Simulation summary

## tetragonal Rh₃NiAl₄ (P4/mmm)
MACE-MPA-0 (machine-learned potential) results
E_f: -0.98 eV per atom

## hexagonal MgScAu₂ (P6₃/mmc)
r2SCAN meta-GGA results
E_f: -0.74 eV per atom